CO/Ni(111), clean surface (coverage 1.20 × 10¹⁴ cm⁻², molecular state) was studied in r2SCAN+rVV10, where its Bader net charge on the adsorbed molecule or its fragments equals -0.42 e, its ΔWF on adsorption equals 0.39 eV and its modulus of the adsorbate's Hirshfeld-projected spin magnetic moment equals 0.10 μB. MoHCp adsorbed on Mo/Si-terminated tetragonal MoSi2(110) was studied in rev-vdW-DF2, where its net adsorbate charge (Bader partitioning of the electron density) equals -0.25 e, its adsorbate-induced work function change, one adsorbate per 1.25 nm² equals -0.47 eV and its maximum harmonic vibrational wavenumber of the adsorbate equals 3148 cm^-1.